First-principles data

## monoclinic Pd8GaAl2 (C2/m)
r2SCAN meta-GGA results
ρλ product along the least favorable axis: 15.5 ×10⁻¹⁶ Ω m²

## monoclinic BaAgS5 (C2/c)
r²SCAN+rVV10 results
ρλ product along the least favorable axis: 584 ×10⁻¹⁶ Ω m²